First-principles data

We ran optB88-vdW on rev-vdW-DF2 geometries on an ordered monolayer of the carboxylic acid C19H38O2 (R-COOH → RCOO* + ½ H2, R = octadecyl) on pristine (100) face of TiN (remark: this kind of calculation missed its lab check) and found that its molecular areal density of lowest energy per molecule (candidates 3.2, 3.74 and 4.48) is 4.48 molecules/nm². We ran hybrid DFT (HSE06) on a nearest-neighbor F_{O}–Va_{O} pair in alpha-quartz SiO2 (space group P3221, No. 154) (net magnetization 1 μB (q = 0), 0 μB (q = -1), metastable geometry for q = 0) (remark: it has rearranged away from the named sites; such energies were too low in their lab check) and found that its vertical emission energy for radiative electron capture at charge state 0 is 0.18 eV, its vertical excitation energy from the defect level to the CBM, initial charge state -1 is 5.92 eV, its photon energy of vertical emission on hole capture at charge -1, if radiative is 1.90 eV and its vertical photoionisation energy for hole release from charge state 0 is 7.64 eV.